Computed values

formula; space group; case; theory; near-Fermi-level density of states (DOS, window half-width ≈ 0.2 eV) [states/eV per atom]
RhTi₂; I4/mmm, tetragonal; (110) face, 4.3 Å film; PBEsol; 1.603
Zr₇Sc; Immm, orthorhombic; (010) face, 9.8 Å film; HSE06; 0.650